## a-InGaZnO4 at a low density of 5.24 g/cm³, Zn atom (bonded to 4 O; 3.16 Å from the defect) at interstitial H (charge -1; as H on metal; nearest metals Ga at 1.6 Å, Zn at 3.1 Å, Zn at 3.2 Å, Ga at 3.2 Å and Zn at 3.3 Å)
LAK on r2SCAN geometries results
remark: such values missed their lab check; a learned potential made the glass; usually not the lowest form at this charge
quadrupole coupling C_Q of ⁶⁷Zn: 23.3 MHz